{"compound": "Sb3Y5", "space_group": "P63/mcm", "system": "neutral yttrium vacancy defect (Vac_Y)", "method": "r2SCAN meta-GGA", "change of the net moment by a vacancy [μB]": -1.23}
{"compound": "trirutile O6Ta2V", "system": "neutral oxygen vacancy defect (Va_O)", "method": "r2SCAN meta-GGA", "change of the net moment by a vacancy [μB]": 0.00}